First-principles data

When a substitutional Lu impurity at the Hf site next to a substitutional S impurity at the O site ($\mathrm{Lu_{Hf}}$–$\mathrm{S_{O}}$) in monoclinic HfO$_{2}$ (P2$_{1}$/c, No. 14) (charge 0, spin 1/2, on the O site with 3 Hf at a mean 2.08 Å, about C1 symmetry, nucleus: Hf with 6 O at 2.07 to 2.19 Å and 1 S at 2.46 Å, 2.46 Å from the atom with the most spin) is calculated with HSE06 (remark: this charge is never the stable one), the N↑ − N↓ in the atom's Voronoi cell is -0.001 electrons, the p-projected spin magnetization within the atom's PAW sphere is -0.001 electrons and the d contribution to the site's PAW-sphere spin magnetisation is -0.002 electrons. We ran PBEsol on HSE06 geometries on Se at a substitutional site next to Te at a substitutional site ($\mathrm{Se_{Si}}$–$\mathrm{Te_{Si}}$) in Si (charge +1, spin 1/2, about C3v symmetry, nucleus: Si with 4 Si at 2.36 Å, 5.81 Å from the atom with the most spin, mean of 6 alike) (remark: probably depends on the cell's size; sensitive to the k-mesh) and found that its N↑ − N↓ in the atom's Voronoi cell is 0.006 electrons. When a substitutional Mg impurity at the Si site next to a substitutional vanadium impurity at the Si site in 4H-CSi (4H polytype, charge +1, spin 1, on the hexagonal site of Si and the quasi-cubic site of Si, about Cs symmetry, nucleus: Si with 4 C at 1.86 to 1.89 Å, 1.86 Å from the atom with the most spin, mean of 2 alike) is calculated with HSE06, the N↑ − N↓ in the atom's Voronoi cell is 0.008 electrons, the local s-channel spin population (PAW-sphere projection) is -0.003 electrons, the p-projected spin magnetization within the atom's PAW sphere is -0.004 electrons and the d contribution to the site's PAW-sphere spin magnetisation is 0.009 electrons. We ran r²SCAN on HSE06 geometries on a substitutional Pt impurity at the Hf site ($\mathrm{Pt_{Hf}}$) in ordered Hf$_{0.5}$Zr$_{0.5}$O$_{2}$ (Pc, No. 7) (polar orthorhombic phase, Hf and Zr in alternate (001) planes, charge +1, spin 1/2, about C1 symmetry, nucleus: Zr with 7 O at 2.01 to 2.38 Å, 2.38 Å from the atom with the most spin) and found that its N↑ − N↓ in the atom's Voronoi cell is -0.006 electrons.